Calculated properties

At the LAK on r2SCAN geometries level, an O atom (bonded to 2 In and 1 Zn; 3.16 Å from the defect) at an O vacancy holding one H (charge -1; as H on metal; the missing O was bonded to 2 In and 2 Ga; nearest metals Ga at 1.8 Å, Ga at 2.3 Å, In at 2.5 Å, Zn at 3.4 Å and In at 3.5 Å) in amorphous InGaZnO4 quenched at 270 K/ps (remark: such values missed their lab check; a learned potential made the glass; the structure isn't a minimum in HSE06; it may ionize in a larger cell; metals trap two of the electrons, and in HSE06 such forms are almost never as stable as charge +1; includes a lasting rearrangement of the glass) shows a quadrupole coupling C_Q of ¹⁷O of 4.83 MHz.